Compound, Space group, Case, Method, Remark, Result
NaAg2TlSe2 (sodium silver thallium selenide), P-3m1, "(11-20) slab, 6.7 Å film", GGA-PBEsol, -, surface energy 0.47 J/m²
Li-Ir-Sn compound LiIrSn4, Fmmm, "Ag-on-Li substitution, 1 in 4", DFT-LDA, doubtful: it includes the strain energy of another functional's geometry, substitution energy 1.33 eV
CsBr, -, "(10-10) film, about 13 Å thick, with Tl for the outermost Cs", GGA-PBEsol, -, ionization potential 5.71 eV
HfZrVS6 (hafnium zirconium vanadium sulfide), P312, "two-dimensional structure, 1 layer", HSE06+D3(BJ), doubtful: it includes the strain energy of another functional's geometry, formation energy -1.42 eV per atom
La2Cu3Si (lanthanum copper silicide), P63/mmc, "(10-10) slab, 4.8 Å film", HSE06 hybrid DFT, -, density of states within about 0.2 eV of the Fermi level 0.719 states/eV per atom
cubic CdTe, -, "Nb-on-Cd substitution, 6.25% Nb", r2SCAN meta-GGA, "doubtful: the moment doesn't fit the electron count, so bands are partly filled on this k-mesh", net spin moment of the cell 2.75 μB; largest spin moment on one atom 1.899 μB
Sc-V-Pd compound ScVPd14, P4/mmm, -, r2SCAN meta-GGA, -, lattice constant a 5.518 Å; lattice constant c 7.886 Å
ordered In0.5Al0.5P0.25Sb0.75, Cm, -, HSEsol, -, computed smallest direct gap 0.810 eV; hole mass (harmonic mean over directions) 0.161 m_e
Mg-Fe compound MgFe2, P63/mmc, "(10-10) slab, 12.4 Å film", MGGAC, -, density of states within about 0.2 eV of the Fermi level 0.620 states/eV per atom; spin polarisation near the Fermi level -47.39 %; largest spin moment on one atom 3.084 μB
Pd-Ag compound Pd3Ag, Cmmm, "neutral vacant Ag site, 32-atom cell, Ag-rich", r2SCAN meta-GGA, -, formation energy 1.33 eV
Ag-Al compound AgAl5, P-3m1, "(10-10) slab, 7.4 Å film", GGA-PBEsol, -, surface energy 1.00 J/m²
CaYS2 (calcium yttrium sulfide), P63/mmc, -, r2SCAN meta-GGA, -, lattice constant a 3.908 Å; lattice constant c 13.36 Å
Ti-Ta-Ru compound Ti4TaRu, C2/m, -, r2SCAN+SOC, -, density of states within about 0.2 eV of the Fermi level 1.077 states/eV per atom
Ir-Co compound Ir2Co, C2/m, "(100) slab, 18.6 Å film", MACE-MPA-0 (machine-learned potential), -, surface energy 2.86 J/m²
Cu4Ag2PdIn3Sn2, Pm, -, HSE06 hybrid DFT, doubtful: it includes the strain energy of another functional's geometry, energy of mixing from Cu4Ag3In3Sn2 and Cu4Pd3In3Sn2 in the R3m structure -1.122 meV/atom
Al6AsP5, R3, -, GFN1-xTB (tight binding), -, volume 21.4 Å³ per atom
(010)-oriented ordered Hf0.5Zr0.5N surface, C2/m, 4.7 Å film, GGA-PBEsol, -, density of states within about 0.2 eV of the Fermi level 0.650 states/eV per atom
Ti2W2CN, I-4m2, -, HSE06 hybrid DFT, -, computed band gap 0.00 eV
Ru-Ir-Ni-Al compound RuIrNi2Al4, R-3m, "Pt-on-Ir substitution, 1 in 4", WC, -, density of states within about 0.4 eV of the Fermi level 0.484 states/eV per atom
In2Te3, R-3c, "(10-11) surface, 12.2 Å film", GGA-PBEsol, -, ionization potential 4.93 eV
ZrS2Br2, -, "neutral vacant Zr site in a sheet, 30-atom cell", HISS, -, electron affinity 6.59 eV
(10-11)-oriented BaMg2P2O8 surface, P-3, 4.0 Å film, GGA-PBEsol, -, computed smallest direct gap 4.218 eV
Mg3Zn2SSe4, C2, -, DFT-LDA, -, formation energy -1.03 eV per atom
Ni2AuZn, Pmmn, -, HSE06 hybrid DFT, -, computed band gap 0.00 eV
Cs2SnCl4Br2, I4/mmm, "neutral Cl interstitial, 36-atom cell", HSE06 hybrid DFT, -, computed widest gap near the Fermi level 1.991 eV; computed gap between filled and empty levels 1.991 eV; net spin moment of the cell 1 μB; largest spin moment on one atom 0.541 μB
FeCoPd2P2 (iron cobalt palladium phosphide), P-4m2, -, PBEsol+DMFT, -, computed band gap 0.00 eV
CdZn2STe2, I-4m2, "(100) surface, 4.2 Å film", HISS, -, ionization potential 5.82 eV
AgIn5, -, "(010) film, about 13 Å thick, with Cd for the outermost In", MS0, doubtful, density of states within about 0.2 eV of the Fermi level 0.406 states/eV per atom
RbLiPdF6 (rubidium lithium palladium fluoride), P312, "(11-20) slab, 10.5 Å film", WC, -, surface energy 0.89 J/m²
TaTi2SiC4, P3m1, "(11-20) surface, 4.9 Å film", r2SCAN meta-GGA, -, surface energy 2.05 J/m²
BaSc2S3 (barium scandium sulfide), P-3m1, "(11-20) slab, 5.7 Å film", HSE06 hybrid DFT, -, work function 2.18 eV
Hf2ZrCoCu2Al3, Amm2, "(010) surface, 5.6 Å film", HSE06 hybrid DFT, -, work function 3.36 eV